Mo6Co5Si2 in #12
functional: DFT-PBEsol
energy of formation: -0.35 eV/atom

CaScHf2N4 in #194
functional: DFT-r2SCAN
energy of formation: -1.96 eV/atom

NiCr2O7 in #2
functional: r2SCAN+U
energy of formation: -1.53 eV/atom

Si3N4 in C2/m
functional: DFT-PBEsol
energy of formation: -1.13 eV/atom
measured: Si3N4 (β, P63): formation enthalpy -827.8 kJ/mol

Sm2Ni2I in P63/mmc
functional: DFT-r2SCAN
energy of formation: -0.74 eV/atom

La3Mg3HfTaO12 in #70
functional: DFT-r2SCAN
energy of formation: -3.47 eV/atom

SrLa23V7BO48 in #6
functional: DFT-HSE06
energy of formation: -3.31 eV/atom

NaMg4Nb4WRu2 in #123
functional: DFT-r2SCAN
energy of formation: -0.12 eV/atom